First-principles data

Q: What does LDA on r2SCAN+rVV10 geometries give for Al substituting for Hf at the 180° domain wall on (110) in ferroelectric orthorhombic (Pca2_1) Hf0.5Zr0.5O2 (with the tetragonal pattern reversed and the polar layers in register, cations ordered in planes that alternate along c, charge -1, defect at (0.5, 0.5, 0) of the non-polar parent's cell, one defect per 74 Å² of wall, wall moving with oxygen crossing the cation plane) (remark: not checked against measurements; depends on the cell's width; uncorrected for its images' field, which can attract the wall)?
A: The activation energy for the domain wall to step through the defect (easier direction) is 0.307 eV, the barrier to the wall stepping through the defect in the less favourable direction is 0.531 eV, the ΔE_barrier for the DW to pass the defect, overall, easier direction is 0.459 eV and the overall activation energy for the domain wall to cross the defect, harder direction is 0.618 eV.

Task: estimate the harmonic transition-state theory on rev-vdW-DF2 result for CCO* dissociation to C2* + O* at the (111) surface of molybdenum (remark: this method missed its lab check on barriers).
Answer: log10 k_f(200 °C) in s⁻¹ 6.5, log10 k_f(300 °C) in s⁻¹ 7.6, log10 k_f(400 °C) in s⁻¹ 8.5 and log10 of the reverse rate constant in s⁻¹ at 300 °C, per site at unit coverages -2.5

Task: estimate the r2SCAN+rVV10 result for the reaction AsH3 → AsH2* + H* on Si0.5Ge0.5(100)(2×1) at 1 ML Cl coverage (one Cl on each dimer atom) (1.22 nm² cell) (remark: one random arrangement of the alloy).
Answer: length of the new As-Si bond in the product 2.39 Å and length of the new H-Ge bond in the product 1.56 Å

Task: estimate the LDA on r2SCAN+rVV10 geometries result for a shorted capacitor of polar (Pca21) Hf0.5Zr0.5O2 (001) between RuAl(110) electrodes (8 cation planes thick, ordered alloy, CsCl-type RuAl strained to fit the film, abrupt single-domain model, polarization counted from cubic fluorite, polarized from bottom to top, with one O vacancy in the outermost layer at the bottom interface, one per 79 Å², neutral cell) (remark: not checked against measurements).
Answer: energy of vacancy formation (uncorrected, O2 reservoir at 0 K) 4.06 eV